Calculated properties

| crystal | symmetry | method | heat of formation [eV/atom] |
|---|---|---|---|
| La2FeSnO6 | R-3, No. 148 | r2SCAN+U | -2.81 |
| Zr6C4As | Cmcm | r2SCAN meta-GGA | -1.06 |
| Ca2MnRh3Ge4 | P-4m2 | r2SCAN meta-GGA | -0.66 |
| C3H9Cl3N2Si | P2_1/c, No. 14 | r2SCAN+rVV10 | -0.41 |